Simulation summary

PBEsol+SOC run on Sc4GeSe3 (Cmmm) finished: theoretical band gap = 0.0 eV
r²SCAN run on Nb2V2Pt (Pm), Pm order with 55% unlike pairs finished: density = 10.30 g/cm³, mean distance to the nearest neighbour = 2.627 Å, lattice constant a = 5.193 Å, lattice constant b = 4.473 Å, lattice constant c = 6.845 Å, β of the conventional cell = 101.7 °
r²SCAN run on HfZr₅C₃N₃ (Cm, monoclinic), -3.6% (001) biaxial strain finished: longest distance from C to its first shell of neighbours = 2.388 Å, strain normal to the (001) plane = 2.595 %
PBEsol run on MgTiN₂ (I4̄2d, tetragonal) finished: lowest optical phonon at the zone centre (negative if imaginary) = 261.4 cm⁻¹, mean electronic relative permittivity = 6.646, long-wavelength refractive index (mean over directions) = 2.578, birefringence (extraordinary less ordinary index) = 0.181
HSE06 run on KMgBiBr₆ (P312, trigonal), at p = 3 GPa finished: volume = 31 Å³/atom
PET-OMat-S (machine-learned potential) run on AgHg₂GaTe₄ (I4̄2m, tetragonal) finished: elastic constant C44 = 20.87 GPa, Poisson's ratio (Hill average) = 0.317, longitudinal speed of sound in a polycrystal = 2.889 km/s, transverse speed of sound in a polycrystal = 1.495 km/s, elastic Debye temperature = 153.4 K
r2SCAN-L run on C6H6IP (P21/m) finished: mean electron mass = 1.53 m_e
PBEsol run on Y₅Sc₃Sb₈ (R3̄m, rhombohedral) finished: volume = 27 Å³/atom
SevenNet-0 (machine-learned potential) run on MgVO₃ (Cmcm, orthorhombic) (remark: without LO-TO splitting) finished: top optical phonon = 932 cm-1
PBEsol run on Sc₂C (P3̄m1, trigonal), at p = 16 GPa finished: theoretical band gap = 0.0 eV
r²SCAN run on Ti₃In (I4/mmm, tetragonal) finished: energy of formation = -0.2 eV/atom
r²SCAN run on Ag₃P₁₁ (Cm, monoclinic), -4.5% (001) biaxial strain finished: theoretical smallest direct gap = 1.256 eV
r2SCAN+D3(BJ) run on C₁₄H₈N₂ (P2₁, monoclinic), at p = 3 GPa (remark: doubtful: this method may have relaxed the cell to another structure than the given one) finished: theoretical smallest direct gap = 2.579 eV
r2SCAN+D3(BJ) run on Mg₂AgCl₅ (Cmcm, orthorhombic) finished: energy of formation = -1.8 eV/atom
PET-OMAD-S (machine-learned potential) run on Au₁₂Zn₃Sn (P4/mmm, tetragonal) finished: volume = 17 Å³/atom
v2-sregTM run on Mn₂AgSnS₄ (I4̄2m, tetragonal) finished: density of states within about 0.2 eV of the Fermi level = 0.570 states/eV per atom, largest spin moment on one atom = 3.903 μB